First-principles data

Cd3ZnSTe3 (R3m, rhombohedral) / B3LYP / calculated direct band gap 1.432 eV
AlPt6Ge (I-42m, tetragonal) / rev-vdW-DF2 / near-Fermi-level density of states (DOS, window half-width ≈ 0.2 eV) 0.508 states/eV per atom
K2CaCdBiSb (I212121) / HSE06 / V/N 35.9 Å^3/atom
GaIr2Ti (Fm-3m, cubic) / PBEsol+DMFT / largest screened d-shell local moment in the paramagnetic phase 0.127 Bohr magnetons / largest instantaneous d-shell magnetic moment 1.502 Bohr magnetons / quasi-particle mass in units of the bare band mass 1.048
GaIn2Sc3N6 (Amm2, orthorhombic) / HSE06 / calculated electronic band gap 1.98 eV
TlRbGe2Cl6 (R3, rhombohedral) / HSE06 / V/N 34.9 Å^3/atom
Y4SiGe3 (Cm, monoclinic) / r2SCAN / near-Fermi-level density of states (DOS, window half-width ≈ 0.4 eV) 0.470 states/eV per atom / frequency of the highest optical mode at Γ in the computed cell 284.2 cm-1 / enthalpy of mixing ΔH_mix from the Cmcm end members YSi and YGe 4.091 meV per atom
RbPS2 (Cc, monoclinic) / r2SCAN / V/N 30.8 Å^3/atom
Al2Cu2S3Te (C2, monoclinic) / r2SCAN / unit-cell edge length a 12.07 Å / b-axis lattice constant 5.477 Å / unit-cell edge length c 5.486 Å / volumetric mass density 4.127 g cm⁻³ / mean nearest-neighbour distance 2.323 Å / cell angle beta (conventional cell) 116.1 °
Pt5Mg (Cmmm, orthorhombic), uniaxial strain ε = +1.5% along [100] / BLYP / near-Fermi-level density of states (DOS, window half-width ≈ 0.2 eV) 0.807 states/eV per atom
GaAl4N5 (Immm) / SCAN+rVV10 / V/N 8.4 Å^3/atom
CuAu2FrSe2 (C2/m, monoclinic), with the lattice vectors of FrAu2CuS2 / PBEsol / calculated direct band gap 1.485 eV
Ni4Pt3MnFe (Imm2, orthorhombic) / BEEF-vdW (remark: doubtful: it includes the strain energy of another functional's geometry) / formation energy -0.13 eV per atom
TiLiKRbOF5 (Imm2, orthorhombic) / r2SCAN / calculated direct band gap 4.418 eV
Cu2W3 (I4/mmm, tetragonal) / mBEEF / formation energy 0.34 eV per atom
AuLa (Cmcm, orthorhombic) / vdW-DF-cx / V/N 26.7 Å^3/atom